Simulation summary

With PET-OMat-S (machine-learned potential), we obtain for S substituting for Cl in Rb2NbCl6 (Fm-3m) (1 in 24) an energy of substitution of 1.0 eV.

With DFT-PBEsol, we obtain for In substituting for Sn (site 2 of 4) in Pb2Sn4Se5Te (P3m1) (1 in 12) (remark: doubtful) an energy of substitution of 0.2 eV.

Calculations on a S substitutional on Te (S(Te)) (site 2 of 2) in RbScTe₂ (No. 160) (substitution level 1/14) with PET-OMAD-S (machine-learned potential) yield an energy of substitution of -0.8 eV.

Calculations on a Mn substitutional on Ni (Mn(Ni)) (site 2 of 4) in Sc₃Ni₇P₄ (No. 12) (substitution level 1/14) with DFT-r2SCAN yield an energy of substitution of 0.2 eV.

Calculations on Mn substituting for Cr in WCr4Al (F-43m) (1 in 16) with DFT (LDA) (remark: doubtful: it includes the strain energy of another functional's geometry) yield an energy of substitution of -0.2 eV.

Calculations on a Si substitutional on Ge (Si(Ge)) (site 1 of 3) in La₂Ni₃PtGe₄ (No. 21) (substitution level 1/12) with DFT-r2SCAN yield an energy of substitution of -0.2 eV.

Calculations on a Co substitutional on Pd (Co(Pd)) (next to 6 Au, 2 Cr and 4 Pd) in CrPd₃Au₂ (No. 10) (substitution level 1/12) with PET-OMat-S (machine-learned potential) yield an energy of substitution of 1.0 eV.

With optB88-vdW, we obtain for In substituting for Sn (site 2 of 4) in Sn8GeSi7 (P-4) (1 in 16) (remark: doubtful: it includes the strain energy of another functional's geometry) an energy of substitution of 0.2 eV.